Calculated properties

## amorphous Si3N4 with surface densities of 4.3 NH2 and 4.3 NH per nm², reaction N-H* + SiH3Me → N-SiH2Me* + H2 (SiH3Me = methylsilane), 1.16 nm² surface unit cell
r2SCAN+rVV10 results
remark: its edge-sharing tetrahedra may be unusually reactive; one patch of a glass that a learned potential made; the slab has a lower form
length of the new Si-N bond in the product: 1.72 Å
length of the new H-N bond in the product: 1.01 Å

## amorphous SiO2 surface with an OH density of 4.1 nm⁻², reaction OH* + FC6H4NH2 → C6H5FN* + H2O, 1.45 nm² surface unit cell
r2SCAN+rVV10 results
remark: one patch of a glass that a learned potential made; the slab has a lower form
length of the new Si-N bond in the product: 1.70 Å